Mn<sub>2</sub>FeCo (Imm2) by LDA => ΔH<sub>f</sub> 0.12 eV/atom
ordered SnZnTe0.5S0.5Se (P3m1, no. 156) by PET-OMAD-S (machine-learned potential) (remark: doubtful: it includes the strain energy of another functional's geometry) => ΔH<sub>f</sub> -0.33 eV/atom
MnCuZn<sub>6</sub> (Fm-3m) by MACE-MPA-0 (machine-learned potential) (remark: not the ground state) => ΔH<sub>f</sub> -0.03 eV/atom
YCu<sub>2</sub>Sc<sub>2</sub>Te<sub>2</sub>O<sub>4</sub> (I4/mmm) by HSE06+D3(BJ) (remark: doubtful: it includes the strain energy of another functional's geometry) => ΔH<sub>f</sub> -2.38 eV/atom
C2HgN2S2 (C2/m) by r²SCAN+D4 => ΔH<sub>f</sub> 0.21 eV/atom [observed: formation enthalpy 48 kcal/mol, or 0.297 eV/atom (thiocyanate, single crystal)]
Fe<sub>3</sub>Ni<sub>5</sub> (R-3m) by mBEEF (remark: doubtful: it includes the strain energy of another functional's geometry) => ΔH<sub>f</sub> -0.03 eV/atom
Ti<sub>2</sub>Co<sub>3</sub>Zn (R-3m) by RPA@r²SCAN (remark: doubtful: it includes the strain energy of another functional's geometry) => ΔH<sub>f</sub> -0.16 eV/atom
AuSbAs (P2<sub>1</sub>3) by WC => ΔH<sub>f</sub> 0.03 eV/atom